Computed values

* Y2TiIn2 (Immm): SevenNet-l3i5 (machine-learned potential) volume 26.2 Å³ per atom